Computed values

Co2Pd [Pnma] / DFT-r2SCAN / calculated VBM–CBM gap: 0.00 eV
C₁₂H₈N₄S [C2/c] / r²SCAN+rVV10 / calculated VBM–CBM gap: 2.80 eV